DFT results

## wurtzite ZnO, Ga(Zn)-Ag(Zn) complex
r²SCAN results
binding energy of the complex (Ag(Zn) (q = 0) + Ga(Zn) (q = +1) → (Ag(Zn)–Ga(Zn)) (q = +1), energy released on pairing): 0.18 eV
binding energy of the complex (Ag(Zn) (q = -1) + Ga(Zn) (q = +1) → (Ag(Zn)–Ga(Zn)) (q = 0), energy released on pairing): 0.54 eV